Simulation summary

With ωB97X-D3(BJ), we obtain for gaseous Rh(SiCl3)Cl2 (remark: a ground state's spin is unsure) a dipole moment of 2.73 D.